Simulation summary

near-interfacial V_O center in the Al₂O₃ (amorphous)/β-Ga₂O₃(2̄01) stack, 1.1 Å into the amorphous Al2O3 from interface 1, at a site bonded to 3 Al; HISS (remark: one site in one model; not converged with the cell's size; a lower structure may be missing; the same calculation in HSE06 missed its lab check); charge transition level (CTL) +2/0 with the β-Ga₂O₃ VBM set to zero: 4.33 eV
near-interface O vacancy complexed with 2 H atoms at a-SiO₂/β-Ga₂O₃(2̄01), 1.0 Å into the β-Ga2O3 from interface 1; HISS (remark: one site in one model; the passivant doesn't stay bonded at the defect; includes a wider rearrangement of the stack; its depth differs with its charge; the same calculation in HSE06 missed its lab check); charge transition level (CTL) +4/+2 with the β-Ga₂O₃ VBM set to zero: 2.93 eV